DFT results

According to PET-OMAD-S (machine-learned potential), HfZr3 (Pmm2) (remark: without LO-TO splitting) has a maximum zone-center phonon frequency (no LO-TO splitting) of 166 cm-1.
According to PET-OMat-S (machine-learned potential), HgZn$_4$SSe$_4$ (#160) has an atomic volume of 24.2 Å³/atom.